Computed values

* amorphous InGaZnO4, O atom (bonded to 1 In, 1 Ga and 2 Zn; 3.96 Å from the defect) at interstitial H (charge -1; as a hydroxyl; nearest metals Ga at 2.6 Å, Ga at 2.7 Å, In at 2.9 Å, Ga at 3.0 Å and Ga at 3.4 Å): r2SCAN meta-GGA (remark: not checked against measurements; a learned potential made the glass; metals trap two of the electrons, and in HSE06 such forms are almost never as stable as charge +1; includes a lasting rearrangement of the glass; without the cell's charged background, about 0.2 eV higher per unit of positive charge; with the core hole its sign may differ) initial-state O 1s binding-energy shift (relative to its element's mean in the defect-free film) 0.00 eV, initial-state O 1s binding-energy shift (relative to the same atom without the defect) 0.18 eV
* Al2O3 on the cation-terminated (001) face of In0.5Ga0.5As, Al atom (bonded to 4 O at 1.71 to 1.80 Å; 1.8 Å from the defect's centre; 1.8 Å into the amorphous Al2O3 from the interface) at an O vacancy (charge 0; at the interface) in a stack: HSE06 ΔSCF (remark: atoms' shifts narrowly missed their lab check; one small model of the interface; the alloy is an ordered stand-in; includes a wider rearrangement of the stack; its carriers may lie in a trap of the stack's own; atoms move off their sites; the frozen core made Al's shifts 12% off in test molecules) core-level Al 2p binding-energy shift (relative to the same atom without the defect) 0.64 eV